InP (#216), germanium on the indium sublattice at the P-core 90° Shockley partial dislocation, Burgers vector 1/6⟨112⟩, line along ⟨110⟩, glide plane (111), core structure: glide set, with the double-period reconstruction, one defect per 16.7 Å of line / r2SCAN meta-GGA / distance from Ge to its nearest atom (at the core, charge +1): 2.34 Å / Löwdin charge of Ge (at the core, charge +1): 0.36 e / distance of its best site from the core's centre (charge +1): 6.5 Å / excess Voronoi volume of its best site in the clean core (charge +1): -3.4 %